DFT results

DFT-r2SCAN run on monoclinic Zr5N2 in No. 15, (21-1) surface finished: vacuum work function = 3.10 eV
r²SCAN+rVV10 run on orthorhombic RbLi2BO3 in No. 62, (111) surface finished: E_surf = 0.67 J m⁻²